DFT results

Crystal & Symmetry & Theory & Formation energy [eV per atom] \\
\hline
Sn$_2$CuAg$_8$ & #12 & GGA-PBEsol & 0.00 \\